r2SCAN+U run on spinel CoMn2O4 finished: shear modulus of elasticity = 60 GPa, Young's modulus E = 159 GPa
r2SCAN run on FeHoSi3 (space group I4mm, no. 107) finished: shear modulus of elasticity = 73 GPa, Young's modulus E = 184 GPa
r2SCAN run on Ta7Ni6 (space group R-3m) finished: shear modulus of elasticity = 108 GPa, Young's modulus E = 280 GPa
r2SCAN run on La4SbSn2 (space group I-42d, no. 122) finished: shear modulus of elasticity = 27 GPa, Young's modulus E = 69 GPa
r2SCAN+rVV10 run on Na15Ba12PdAs16 (space group Cm) finished: shear modulus of elasticity = 24 GPa, Young's modulus E = 59 GPa
r2SCAN+rVV10 run on Ga2N4Sr3 (space group Pnna, no. 52) finished: shear modulus of elasticity = 45 GPa, Young's modulus E = 117 GPa
r2SCAN+U run on Ba3Fe2O6 (space group R-3c) finished: shear modulus of elasticity = 31 GPa, Young's modulus E = 81 GPa
r2SCAN run on Al31CuO48 (space group R3, no. 146) finished: shear modulus of elasticity = 162 GPa, Young's modulus E = 402 GPa
r2SCAN+rVV10 run on InLa2Pd2 (space group P4/mbm, no. 127) finished: shear modulus of elasticity = 28 GPa, Young's modulus E = 76 GPa
r2SCAN+U run on K2Zn2Mo3O12 (space group P21/c) finished: shear modulus of elasticity = 20 GPa, Young's modulus E = 51 GPa
r2SCAN run on Zr4Sb2O11 (space group C2/c) finished: shear modulus of elasticity = 43 GPa, Young's modulus E = 113 GPa
r2SCAN run on Ag3Cl6Sc (space group R-3, no. 148) finished: shear modulus of elasticity = 10 GPa, Young's modulus E = 27 GPa
r2SCAN+U run on F5MoTl2 (space group C2/c, no. 15) finished: shear modulus of elasticity = 10 GPa, Young's modulus E = 26 GPa
r2SCAN run on NbNi2Ir (space group Cmcm) finished: shear modulus of elasticity = 105 GPa, Young's modulus E = 278 GPa
r2SCAN run on MgCd3Te4 (space group Amm2) finished: shear modulus of elasticity = 14 GPa, Young's modulus E = 37 GPa
r2SCAN run on GeO8Sn3 (space group Immm, no. 71) finished: shear modulus of elasticity = 102 GPa, Young's modulus E = 264 GPa
r2SCAN+rVV10 run on AsCuGa2Se2 (space group I-4m2, no. 119) finished: shear modulus of elasticity = 36 GPa, Young's modulus E = 93 GPa
r2SCAN run on AuRhTa6 (space group Pm-3, no. 200) finished: shear modulus of elasticity = 104 GPa, Young's modulus E = 271 GPa
r2SCAN run on C16OsSi15 (space group Cm, no. 8) finished: shear modulus of elasticity = 183 GPa, Young's modulus E = 431 GPa
r2SCAN+rVV10 run on NaPt2Se3 (space group P-3m1, no. 164) finished: shear modulus of elasticity = 19 GPa, Young's modulus E = 50 GPa
r2SCAN run on Y3CoAl3 (space group C2/m) finished: shear modulus of elasticity = 38 GPa, Young's modulus E = 96 GPa
PBEsol run on Cu4Si (space group I4/m, no. 87) finished: shear modulus of elasticity = 60 GPa, Young's modulus E = 160 GPa
r2SCAN run on Fe2Ge2La (space group I4/mmm, no. 139) finished: shear modulus of elasticity = 46 GPa, Young's modulus E = 120 GPa
r2SCAN run on HfZrIr (space group Pnma) finished: shear modulus of elasticity = 48 GPa, Young's modulus E = 129 GPa